Computed values

## amorphous Sb15Ge9S44Te32
r2SCAN+rVV10 results
remark: a learned potential made the glass; this method failed its lab check; its conductivities tend to be low
κAF(600 K): 0.153 W m-1 K-1

## a-Si0.93Zr0.07O1.45N0.36
r2SCAN+rVV10 results
remark: a learned potential made the glass; the cells have voids
300 K min. thermal conductivity (Cahill-Pohl): 1.2 W m-1 K-1
high-temperature minimum thermal conductivity (Cahill model): 1.4 W m-1 K-1
longitudinal sound velocity: 6.74 km/s
shear sound velocity: 3.91 km/s

## a-Se57Ge43
r2SCAN with HSE06's shift results
remark: a learned potential made the glass; this method failed a lab check: Tauc gap, between like materials
computed band gap energy by the Tauc method: 1.198 eV

## Ni52Ir39Ta9 amorphous alloy
DFT (r2SCAN) results
remark: a learned potential made the glass; some cells are partly ordered; this method failed its lab check
thermal conductivity k at room temperature: 7.86 W m-1 K-1
electronic part of the thermal conductivity (κel) at room temperature: 7.29 W m-1 K-1
lattice thermal conductivity κL at room temperature: 0.56 W m-1 K-1

## amorphous B2O3-doped SiO2 (7.5 mol% B2O3)
r2SCAN+rVV10 results
remark: a learned potential made the glass
average Born effective charge of B: 2.19 e
average Born effective charge of O: -1.58 e
average Born effective charge of Si: 3.19 e

## a-Hf0.1667Si0.1667O0.6667, point defect Co_Si
hybrid DFT (HSE06) results
remark: this method failed its lab check; a learned potential made the glass
std. dev. of the +1/0 charge transition level (above VBM, over sites): 0.43 eV
std. dev. of the 0/-1 charge transition level (above VBM, over sites): 0.43 eV
std. dev. of the -1/-2 charge transition level (above VBM, over sites): 0.43 eV
std. dev. of the -2/-3 charge transition level (above VBM, over sites): 0.34 eV
std. dev. of the +1/-1 charge transition level (above VBM, over sites): 0.16 eV

## Zr54Ca46 amorphous alloy
DFT (r2SCAN) results
remark: a learned potential made the glass; the alloy has partly unmixed; this method failed its lab check
κe + κL at 600 K: 9.26 W m-1 K-1

## a-Te51Ge19Sb18Se12
DFT (r2SCAN) results
remark: a learned potential made the glass
total dielectric constant (electronic + ionic): 30.141